Calculated properties

We ran r2SCAN+rVV10 on Tl2PbHfS4 [C2/c] and found that its effective mass of electrons is 0.32 m_0.